First-principles data

r²SCAN predicts that a two-dimensional crystal of dithallium sulfide (Tl2S) has a calculated lowest direct band-gap energy E_dir of 1.967 eV.